{"formula": "bilayer of GaSe-type In2SeTe (Se-In-In-Te from the bottom) in AbbA BaaB stacking", "case": "atomic planes listed from the bottom, A/B/C for anions and a/b/c for cations", "xc": "r2SCAN+rVV10", "remark": "not checked against measurements", "valence-band maximum (VBM) energy referenced to the upper vacuum level, at a fraction 0.15 of the path from Γ to K [eV]": -5.374, "VBM weight on layer 1 from the bottom [%]": 60, "VBM weight on layer 2 from the bottom [%]": 40, "CBM energy at the Γ point referenced to the top-surface vacuum level [eV]": -4.136, "wavefunction weight on layer 1 from the bottom at the conduction band edge E_c [%]": 35, "wavefunction weight on layer 2 from the bottom at the conduction band edge E_c [%]": 65}
{"formula": "bilayer heterojunction with a SnS₂ top layer and a polar CuGaP₂Se₆ bottom layer", "case": "SnS₂ on the polar layer's Cu-free face, √3×√3 on 1×1 cells twisted by 30°, polar layer strained to fit with its dipole pointing away from the interface", "xc": "r2SCAN+rVV10", "remark": "not checked against measurements", "valence band maximum relative to the vacuum above, at Γ in the supercell's folded zone [eV]": -6.056, "VBM weight on layer 1 from the bottom [%]": 100, "VBM weight on layer 2 from the bottom [%]": 0.00, "E_C − E_vac,top at M (supercell folded Brillouin zone) [eV]": -5.147, "wavefunction weight on layer 1 from the bottom at the conduction band edge E_c [%]": 4, "wavefunction weight on layer 2 from the bottom at the conduction band edge E_c [%]": 96}
{"formula": "a bilayer of GaSe-type Ga2SSe (S-Ga-Ga-Se from the bottom) in AbbA BaaB stacking", "case": "sites lettered from the bottom, anions in capitals", "xc": "rev-vdW-DF2", "remark": "not checked against measurements", "VBM energy with the top-side vacuum level set to zero [eV]": -5.652, "energy of the conduction band bottom with the top-side vacuum level set to zero [eV]": -4.055}
{"formula": "monolayer H-MoTe₂ on a monolayer of polar Ga₂Te₃ isostructural with α-In₂Se₃", "case": "2×2 on √3×√3 cells, rotated by 30°, the polar layer strained to fit, the polar layer's dipole away from H-MoTe2, which lies on its sixfold side", "xc": "rev-vdW-DF2 with spin-orbit coupling", "remark": "not checked against measurements; rough, as the gap is nearly or fully closed", "valence band maximum relative to the vacuum above, at Γ in the supercell's folded zone [eV]": -4.897, "VBM weight on layer 1 from the bottom [%]": 100, "VBM weight on layer 2 from the bottom [%]": 0.00, "conduction band minimum relative to the vacuum above (at 0.13 of the way from M to K in the supercell's folded zone) [eV]": -4.936, "wavefunction weight on layer 1 from the bottom at the conduction band edge E_c [%]": 95, "wavefunction weight on layer 2 from the bottom at the conduction band edge E_c [%]": 5}
{"formula": "ML NbOI₂ (NbOI₂ structure)", "case": "+4% strain along the halide-bridged axis only, chain axis clamped, geometry relaxed from a polar starting point", "xc": "DFT (LDA)", "remark": "not checked against measurements; it has no polar well", "VBM energy with the top-side vacuum level set to zero [eV]": -5.346, "energy of the conduction band bottom with the top-side vacuum level set to zero [eV]": -4.861}
{"formula": "CuInP₂Se₆ monolayer, CuInP₂S₆ structure type", "case": "under -2% biaxial strain, relaxed from a polar initial structure, polarization up", "xc": "DFT-r2SCAN", "remark": "not checked against measurements", "VBM energy with the top-side vacuum level set to zero [eV]": -5.457, "energy of the conduction band bottom with the top-side vacuum level set to zero [eV]": -3.936}
{"formula": "bilayer of SnSSe (Se-Sn-S from the bottom) on ZrS₂ in AbC AcB stacking", "case": "site order bottom to top, uppercase = anion, coherently strained layers", "xc": "HSE06 on r2SCAN+rVV10 geometries", "remark": "not checked against measurements", "VBM at Γ relative to the vacuum level above [eV]": -6.818, "VBM weight on layer 1 from the bottom [%]": 1, "VBM weight on layer 2 from the bottom [%]": 99, "energy of the conduction band bottom at M with the top-side vacuum level set to zero [eV]": -5.336, "wavefunction weight on layer 1 from the bottom at the conduction band edge E_c [%]": 99, "wavefunction weight on layer 2 from the bottom at the conduction band edge E_c [%]": 1}
{"formula": "parallel-stacked MgBr₂ (top)/GaSe (bottom) bilayer in the AbbA CaB configuration", "case": "site order bottom to top, uppercase = anion, coherently strained layers", "xc": "DFT (LDA)", "remark": "not checked against measurements", "VBM energy with the top-side vacuum level set to zero [eV]": -5.796, "energy of the conduction band bottom with the top-side vacuum level set to zero [eV]": -3.799}